Crystal, Symmetry, System, Theory, Remark, Result
WSSe, Pnnm, "sheet, 3 layers", r2SCAN+D3(BJ), doubtful, effective mass of electrons 0.56 m_0
Au2AgCuIn, R3m, -, r²SCAN, -, E_f 0.1 eV per atom
CdSn2Te3(100) surface, I4/mmm, d_slab = 8.8 Å, r2SCAN+SOC, -, calculated bandgap energy 0.4 eV
B2NP(100) surface, P-4m2, d_slab = 10.1 Å, BEEF-vdW, -, surface energy σ 1.2 J m-2